First-principles data

| Crystal | Functional | Remark | Result |
|---|---|---|---|
| Im-3m Li(100) on I-42d ZnSiAs2(100) | r2SCAN+rVV10 with HSE06 band edges | this method failed a lab check: a barrier's change between two metals on one substrate | Schottky barrier height for electrons 0.614 eV; Schottky barrier height for holes 1.08 eV |
| V(110) on V-ended V2AlC(0001) (211 MAX structure) | r2SCAN+rVV10 | - | interface separation energy 5.72 J/m2; W_adh (upper limit 2 × metal surface energy) 5.72 J/m2; contact angle (CA) 17.2 degrees; separation between the metal and substrate slabs 2.18 Å |
| Ti (0001) contact to Ca3BiN (110) | r2SCAN+rVV10 with HSE06 band edges | this method failed a lab check: a barrier's change between two metals on one substrate | Schottky barrier height for electrons 0.449 eV |
| Hf (0001)/Sb (0001) junction | r2SCAN+rVV10 | - | work of separation per unit area 1.78 J/m2; shortest interatomic distance across the interface 2.77 Å; Φ(Hf) − Φ(Sb) 0.379 eV |